First-principles data

| Compound | Symmetry | System | Functional | Theoretical band gap E_g [eV] |
|---|---|---|---|---|
| TiHfSSe3 | P3m1 | P = 1.5 GPa | rVV10 | 0.00 |